Simulation summary

bare Cu(111) surface, O atom (bonded to H and C, and to Cu of the surface) of intact adsorbed EtOH, coverage 1.14 per nm² | r2SCAN ΔSCF on r2SCAN+rVV10 geometries | O 1s XPS peak position on a Fermi-referenced binding-energy scale calibrated with one measured line 533.09 eV
gas-phase oxygen transfer Ru(tmm)(CO)2 + N2O → RuO(tmm)(CO)2 + N2, tmm: trimethylenemethane | PW6B95-D3(BJ)//ωB97X-D3(BJ) (remark: the same calculation in ωB97M-V missed its lab check on activation energies) | activation enthalpy at 298 K relative to the separated reactants on the singlet surface 128.5 kJ mol⁻¹